At the DFT (r2SCAN) level, YCo4Si (P-6m2) (remark: metallic, and in good metals electrons carry most of the heat) shows a bulk/shear modulus ratio of 2.22, a longitudinal wave speed cL of 5.79 km/s, a vt of 3.07 km/s, an average sound velocity of 3.43 km/s, a θD of 426 K and a minimum lattice thermal conductivity κ_min of 1.2 W m⁻¹ K⁻¹.

At the r2SCAN+U level, monoclinic MnCrF4 (No. 14) shows an occupation n_3d per Mn atom of 5.1, a manganese 3d band centre (filled states only, valence band top at zero) of -3.52 eV, an occupation n_3d per Cr atom of 4.3, a chromium 3d band centre (filled states only, valence band top at zero) of -1.55 eV, an occupation n_2p per F atom of 5.7 and a fluorine 2p band centre (filled states only, valence band top at zero) of -6.27 eV.

According to r2SCAN+rVV10 shifted to the HSE06 gap, monoclinic PbTiO3 (lead(II) titanate) (No. 11) has a lowest photon energy with direct absorption coefficient α_dir ≥ 1 μm⁻¹ of 4.33 eV, a lowest photon energy with direct absorption coefficient α_dir ≥ 10 μm⁻¹ of 4.42 eV and a direct optical absorption coefficient α at λ = 589 nm of 0.00 per μm.

According to r2SCAN shifted to the HSE06 gap, monoclinic NaMg(SO4)F·2H2O (No. 11) has a RI (long-wavelength limit) of 1.50, an ε∞ of 2.26, an index of refraction at 589 nm of 1.51, a zero-frequency electronic birefringence Δn(0) of 0.008, a double refraction for 589 nm light of 0.008 and an Abbe number Vd of 91. Experiment gives NaMg(SO4)F·2H2O (P21/m) a refractive index of 1.5 (uklonskovite, at 589 nm, greatest principal value).

According to DFT (r2SCAN), monoclinic Ca4CuIn (No. 15) has a Drude plasma energy ħΩ_p of 2.43 eV, a root-mean-square Fermi velocity of 3.40 ×10⁵ m/s, a product of electrical resistivity ρ and carrier mean free path λ of 31.1 ×10⁻¹⁶ Ω m², a min. plasma freq. of 2.37 eV, an ωp,max of 2.56 eV and a product of resistivity and electron mean free path along the most favourable axis of 28.6 ×10⁻¹⁶ Ω m².

According to r2SCAN+rVV10, PrAuSb2 (P4/nmm) has an occupation n_5p per Sb atom of 3.5 and a centroid of the occupied Sb 5p PDOS (EF = 0) of -2.92 eV.

According to r2SCAN+rVV10, cubic Fr2NaInBr6 (No. 225) has a first-order pressure coefficient of the electronic gap of 57.9 meV/GPa, a calculated dE_g/d ln V of -1.25 eV, a calculated volume deformation potential of the minimum direct band gap of -1.25 eV and an inverse volume compressibility of 21.5 GPa.

At the r2SCAN+rVV10 level, monoclinic Ge(BF4)2 (No. 5) shows a hole effective mass mh* at 9° to the [10−1] axis of 3.3 m0, a hole effective mass mh* at 16° to the [101] axis of 8.8 m0 and a hole effective mass along b of 9.0 m0.

At the DFT (r2SCAN) level, tetragonal NaAgCu2Cl4 (No. 121) shows an effective mass of holes in the a–b plane of 2.5 m0 and a hole mass parallel to the c-axis of 6.6 m0.

According to DFT (r2SCAN), rhombohedral Cu4GeP10 (No. 160) has an average partial charge on copper by Bader partitioning of 0.27 e, an average partial charge on germanium by Bader partitioning of 0.47 e and an average partial charge on phosphorus by Bader partitioning of -0.15 e.

According to DFT (r2SCAN), tetragonal LaNiCuSn2 (No. 129) has a volume-normalized absorption cross section of a small nanosphere in water (400–700 nm) of 19 μm²/μm³ and a volume-normalized absorption cross section of a small nanosphere in water (700–1350 nm) of 6.8 μm²/μm³.

At the DFT (r2SCAN) level, tetragonal Pd2PoO4 (No. 88) shows a ΔHf of -0.8 eV per atom.